- rock-salt InN (001) surface (Fm-3m), 7.0 Å thick film: PBEsol (remark: doubtful) DOS within ~0.2 eV of EF 0.131 states/eV per atom
- fluorite-type AuGa2: r²SCAN DOS within ~0.2 eV of EF 0.288 states/eV per atom, mean Fermi velocity ⟨vF⟩ 11.61 10⁵ m/s
- CoNiRu (Imm2), (010) surface, 3.5 Å film: LDA DOS within ~0.2 eV of EF 2.407 states/eV per atom
- titanium tin selenide TiSnSe4 (P2/m), two-dimensional structure, thickness 1 layer: PBE DOS within ~0.2 eV of EF 0.213 states/eV per atom
- ε-Ag3Sn (100) surface (Pmmn), 4.8 Å thick film: vdW-DF-C09 DOS within ~0.2 eV of EF 0.474 states/eV per atom
- rock-salt CdO (001) surface, 9.4 Å thick film: LDA (remark: doubtful) DOS within ~0.2 eV of EF 0.064 states/eV per atom
- cobalt gold antimonide CoAuSb4 (P2/m), (110)-oriented surface, 6.3 Å thick film: PBE DOS within ~0.2 eV of EF 0.466 states/eV per atom
- Ba3Sr (Fm-3m), (110) surface, 13.7 Å film: PBEsol DOS within ~0.2 eV of EF 1.401 states/eV per atom
- InGaNAs (R3m): LDA DOS within ~0.2 eV of EF 0.103 states/eV per atom
- TaRu2Al intermetallic (P4/mmm), (110)-oriented surface, 8.8 Å thick film: PBE DOS within ~0.2 eV of EF 0.591 states/eV per atom
- tungsten molybdenum carbide WMoC (P2_1/c), (001)-oriented surface, 12.1 Å thick film: PBE DOS within ~0.2 eV of EF 0.576 states/eV per atom
- PdNiGeSi, (100)-oriented slab, thickness t ≈ 8 Å (ordered-cell indices), Zr substitution at the outermost Ge sites: r²SCAN DOS within ~0.2 eV of EF 0.265 states/eV per atom
- RuCo intermetallic (R-3m), (11-20)-oriented surface, 6.5 Å thick film: PBEsol (remark: not the ground state) DOS within ~0.2 eV of EF 1.438 states/eV per atom, spin polarization around the Fermi energy -17.12 %, largest local spin magnetic moment μ_spin 1.511 μ_B
- CrMn3Te4 (P-3m1), (10-10) surface, 3.6 Å film: PBE (remark: not the ground state) DOS within ~0.2 eV of EF 0.752 states/eV per atom, spin polarization around the Fermi energy -3.77 %, largest local spin magnetic moment μ_spin 3.722 μ_B
- WMo (Imma), (001) surface, 9.0 Å film: LDA (remark: doubtful) DOS within ~0.2 eV of EF 0.891 states/eV per atom
- nickel silicide NiSi (Pmmn), (010)-oriented surface, 14.7 Å thick film: PBE DOS within ~0.2 eV of EF 0.329 states/eV per atom
- β-Sn (100) surface (I4_1/amd), 8.9 Å thick film: revPBE DOS within ~0.2 eV of EF 0.525 states/eV per atom
- melonite (NiTe2), (11-20)-oriented surface, 5.8 Å thick film: PBE DOS within ~0.2 eV of EF 0.754 states/eV per atom
- Pd (Fm-3m), (111) surface, 4.5 Å film: r²SCAN+SOC DOS within ~0.2 eV of EF 2.099 states/eV per atom
- zirconium titanium nitride ZrTi4N5 (C2/m), (100)-oriented surface, 13.1 Å thick film: PBEsol DOS within ~0.2 eV of EF 0.369 states/eV per atom
- Co2PtNi2 (R3m), (11-20) surface, 3.9 Å film: r²SCAN DOS within ~0.2 eV of EF 0.847 states/eV per atom, spin polarization around the Fermi energy -55.99 %, largest local spin magnetic moment μ_spin 2.152 μ_B
- GaAl2 intermetallic (Immm): PBE DOS within ~0.2 eV of EF 0.400 states/eV per atom
- Mo (110) surface (Im-3m), 4.4 Å thick film: PBE DOS within ~0.2 eV of EF 0.976 states/eV per atom
- VW3 intermetallic (Cmmm), (010)-oriented surface, 11.1 Å thick film: r²SCAN+SOC DOS within ~0.2 eV of EF 0.699 states/eV per atom